{"compound": "alpha-gallium(III) nitride", "system": "arsenic on the nitrogen site neighboring lithium on the gallium site, charge +1, spin 1/2, about C1 symmetry, nucleus: Li with 3 N at 1.89 to 2.06 Å, 1 As at 2.32 Å and 3 Ga at 2.41 to 2.58 Å, part of the defect, 2.32 Å from the atom with the most spin", "method": "PBEsol on HSE06 geometries", "remark": "a lower, rearranged state exists; the sign means little, as η is near 1", "C_Q(⁷Li) [MHz]": 0.34}